First-principles data

## GB diffusion of self-interstitial Al in CsCl-type RhAl along the symmetric Σ5 (310) boundary with tilt axis [001]
DFT (PBEsol) results
remark: not checked against measurements
energy of the defect at the boundary minus that of the same defect in bulk RhAl: -7.36 eV

## diffusion of the Al self-interstitial along the coincidence interface of RhAl(110) with O-terminated α-quartz SiO2(0001), periodic interface cell with 10:6 surface cells, 0° between the lattices, SiO2 strain 0.9% × -1.1%
DFT (PBEsol) results
remark: the same calculation in r2SCAN missed its lab check; an idealized interface
energy of the defect at the boundary minus that of the same defect in bulk RhAl: -10.08 eV